{"formula": "Hf0.5Zr0.5O2:Sr (Pca2₁, 6.25% cation-site substitution, 3.12% of O sites vacant for charge balance)", "case": "film orientation (111), biaxial strain +2%, one Hf15Zr15Sr2O62 SQS, switching path: uniform, via Pbcm, oxygen through the cation planes", "xc": "r2SCAN", "remark": "the same calculation in r2SCAN+rVV10 missed its lab check; real films switch at far lower fields", "homogeneous-switching coercive field from the path's steepest slope, forward [MV/cm]": 16.7, "backward-switching intrinsic Ec, from the steepest gradient of the energy–polarization path [MV/cm]": 17.7}
{"formula": "Me-amd elimination, SiIN(C(CH3)(NCH3))(CH3)* → Me-amd* + SiI*, on Ni/Si-terminated NiSi(010) (b < a < c axis convention)", "case": "Me-amd: N,N'-dimethylacetamidinate", "xc": "rev-vdW-DF2", "remark": "the barrier may be too low, as DFT didn't follow the whole path", "breaking N-Si bond distance at the TS [angstrom]": 2.42, "ν_imag of the transition state (magnitude, slab frozen) [cm⁻¹]": 17, "transition-state net Bader charge of the adsorbate [e]": -1.67, "ΔZPE‡ (forward) [eV]": -0.02}